Computed values

MoCrSr<sub>4</sub>O<sub>8</sub> in Cmmm / AM05 (remark: doubtful: it includes the strain energy of another functional's geometry) / energy of mixing from Sr2MoO4 and Sr2CrO4 in the I4/mmm structure -42.75 meV/atom